{"compound": "Si(100)-(2×1) surface with one OH and one H per dimer (all OH on one side of the dimer row) after substitution of F for OH at 2.5 sites/nm²", "system": "recoil ejection of F from the surface, 6.895 eV F recoil perpendicular to and away from the surface, site 0.60 Å below the outermost atom, 1 F–Si surface bond, cell area 1.18 nm², 0 K, one run", "method": "r2SCAN molecular dynamics", "upward displacement of the F atom at 6.72 fs [Å]": 0.53, "upward displacement of the F atom at 14.71 fs [Å]": 1.06, "upward displacement of the F atom at 23.71 fs [Å]": 1.55, "upward displacement of the F atom at 34.21 fs [Å]": 2.01, "upward displacement of the F atom at 47.71 fs [Å]": 2.51, "upward displacement of the F atom at 62.71 fs [Å]": 3.01}